DFT results

[AK13] RuAgF6 [P-31c], Ir substituting for Ru, 1 in 6: net spin moment of the cell = 17 μB, largest spin moment on one atom = 2.170 μB
[HISS] (100)-oriented ordered Ga0.6Al0.4P surface [#44], t_film = 5.8 Å: computed band gap = 1.4 eV
[DFT-PBEsol] (001)-oriented ordered KTe0.5Se1.5 surface [#14], t_film = 12.5 Å: electron affinity = 3.5 eV
[DFT (LDA)] ordered CdSe0.5Te0.5 [#25], neutral V_{Cd} defect (site 1 of 6), 24-atom supercell (remark: doubtful): net spin moment of the cell = 0.306 μB, largest spin moment on one atom = 0.058 μB
[DFT (LDA)] (11-20)-oriented Ca5Pb3Zn surface [#193], t_film = 9.4 Å (remark: doubtful: it includes the strain energy of another functional's geometry): surface energy = 1.0 J/m2
[DFT-PBEsol] Cs4CuKO2Se [#123], I_{Se} defect, 1/4 substitution (remark: doubtful: the moment doesn't fit the electron count, so bands are partly filled on this k-mesh): computed widest gap near the Fermi level = 0.452 eV, computed gap between filled and empty levels = 0.000 eV
[DFT-PBEsol] (001)-oriented Ir2MgO6 surface [#136], t_film = 18.5 Å: density of states within about 0.2 eV of the Fermi level = 0.567 states/eV per atom
[hybrid DFT (HSE06)] CaIr2Ge2 [I4/mmm], Pt substituting for Ir, 1 in 10: density of states within about 0.4 eV of the Fermi level = 0.229 states/eV per atom